{"formula": "pristine RuAl(110)", "case": "surface Ru atom (bonded to 6 Al and 4 Ru, and to F and Si of the adsorbate; level with the adsorbate-free surface's top heavy atom) beside intact adsorbed SiF4, at a coverage of 1.00/nm²", "xc": "r2SCAN on r2SCAN+rVV10 geometries", "remark": "partly dissociated, with a bond stretched by over 18%; at best metastable, as a reacted form is lower", "ground-state Bader charge of Ru [e]": -1.61, "Bader charge of Ru with the core hole (hole charge included) [e]": -1.46}
{"formula": "bare Ru(0001)", "case": "surface Ru atom (bonded to 9 Ru, and to O and C of the adsorbate; level with the adsorbate-free surface's top heavy atom; one of 3 alike) beside intact adsorbed tricarbonyl(1,3-cyclohexadiene)ruthenium, coverage 0.99 per nm²", "xc": "r2SCAN on r2SCAN+rVV10 geometries", "remark": "at best metastable, as a reacted form is lower", "ground-state Bader charge of Ru [e]": 0.19, "Bader charge of Ru with the core hole (hole charge included) [e]": -0.12}